r2SCAN gives the (101) facet of tetragonal CoYC (P4_2/mmc, no. 131) a surface energy σ of 1.9 J m⁻².